Calculations on Ge on Si's site next to interstitial C in diamond cubic Si (Fd-3m) (charge +1, spin 1/2, about Cs symmetry, nucleus: Si with 4 Si at 2.34 to 2.36 Å, 3.28 Å from the atom with the most spin, mean of 2 alike) with HSE (remark: sensitive to the k-mesh; rough, as it's sensitive to the k-mesh; the isotropic part lacks core polarization) yield a smallest-magnitude principal value of the ²⁹Si hyperfine tensor of -21.6 MHz, a middle principal silicon-29 HFC value by magnitude of -22.3 MHz and a ²⁹Si principal hyperfine coupling constant of largest magnitude of -37.0 MHz.